Computed values

Calculations on YTaB4 (P6/mmm) with r²SCAN yield a highest phonon energy ħω_max of 99 meV.

Calculations on half-Heusler MgNiBi (F-43m) with r²SCAN yield a highest phonon energy ħω_max of 29 meV.